compound, space group, functional, bulk modulus B [GPa]
Fe5CoPd2Ni2, P4/mmm, r2SCAN, 184
ordered MoGe₀.₅Si₁.₅, No. 99, PBEsol, 208
TaCs₂Cl₆, No. 164, PBEsol, 14
Ti2InAl, P4/mmm, r2SCAN, 113
Al₂B₄AsP₃Sb₂, No. 8, HSE06, 109
In₃Y₃SeS₅, No. 8, PBEsol, 39
Ni₆PtCo₂Fe₃, No. 6, MACE-MPA-0 (machine-learned potential), 192
RuC₂, No. 59, PBEsol, 209